Simulation summary

Al4PtLaGe2 in R-3m | HSE06 | bulk elastic modulus: 93 GPa